First-principles data

r2SCAN meta-GGA predicts that CaAl12O19 in P63mc has a spontaneous polarisation of 3.4 μC/cm², a switching barrier upper bound of 0.3 meV/atom, a polar well depth upper bound of 0.3 meV/atom, an ideal switching field upper bound of 2.5 MV/cm and a non-polar reference's energy above the crystal of 0.3 meV/atom.